Computed values

At the HSE06 level, Pb on Hf's site in amorphous La2Hf2O7 (mean over sites) (remark: this method failed its lab check; a learned potential made the glass) shows a defect U_eff, charge state -1 of -1.13 eV.
According to HSE06, interstitial O in amorphous Si2N2O (mean over sites) (remark: this method failed its lab check in oxides; a learned potential made the glass) has a defect U_eff, charge state -1 of -0.66 eV.